DFT results

Q: What does r2SCAN give for AgGa2O2(PO4) (C2/c)?
A: The conduction-band effective mass is 0.41 m0.

Q: What does r2SCAN+rVV10 give for Br4 Y1 (C2/m, no. 12)?
A: The conduction-band effective mass is 1.80 m0.

Q: What does r2SCAN give for Co1 Cr1 S3 (P21/m, no. 11)?
A: The conduction-band effective mass is 0.83 m0.

Task: estimate the r2SCAN result for Na4 O4 Sn1 (P-1, no. 2).
Answer: conduction-band effective mass 0.42 m0

Q: What does r2SCAN give for Mg1 S2 Zn1 (Pmc21, no. 26)?
A: The conduction-band effective mass is 0.25 m0.

Task: estimate the r2SCAN+U result for Bi2CrPaO6 (P1).
Answer: conduction-band effective mass 3.70 m0

Task: estimate the r2SCAN result for Zn3As2 (P42/nmc).
Answer: conduction-band effective mass 0.14 m0

Q: What does r2SCAN+U give for MgSnVCl6 (P-31c)?
A: The conduction-band effective mass is 1.30 m0.

Q: What does r2SCAN+rVV10 give for Cs1 S2 Se1 Si1 Tl1 (C2/m, no. 12)?
A: The conduction-band effective mass is 1.10 m0.

Task: estimate the r2SCAN result for spinel Zr3N4.
Answer: conduction-band effective mass 0.34 m0

Q: What does r2SCAN give for Ac2 Hg3 O6 (C2/m, no. 12)?
A: The conduction-band effective mass is 0.53 m0.

Q: What does r2SCAN+U give for Cr1 Ni1 O4 (Cmcm, no. 63)?
A: The conduction-band effective mass is 3.20 m0.